compound, system, method, remark, "Ge 3d5/2 core-level binding energy (CLBE, from the surface's pre-adsorption vacuum level, aligned to one measured peak) [eV]", EB(Ge 3d5/2) − EB(substrate Ge 3d5/2) [eV], initial-state contribution to the substrate-referenced germanium 3d5/2 binding-energy shift [eV], relaxation contribution to the Ge 3d5/2 chemical shift with respect to the substrate peak [eV]
clean Ge(100)-p(2×2) surface with asymmetric dimers, "surface Ge atom (bonded to 3 Ge, and to As of the adsorbate; 0.4 Å below the adsorbate-free surface's top heavy atom) beside reacted AsH3 (split into AsH2 (on Ge) and H (on Ge)), adsorption density 0.78 nm⁻²", r2SCAN ΔSCF on r2SCAN+rVV10 geometries, "its lab check passed, but had no case like this; a 3p hole stands in for the 3d one; other products may be lower", 33.52, -0.28, -0.35, 0.07